{"compound": "gaseous GaH2Me", "system": "name: dihydrido(methyl)gallium", "method": "ωB97X-D3(BJ)", "Hirshfeld charge on the Ga atom [e]": 0.43, "Hirshfeld charge on each lone H on the central Ga [e]": -0.14, "Hirshfeld charge on the methyl ligand [e]": -0.16}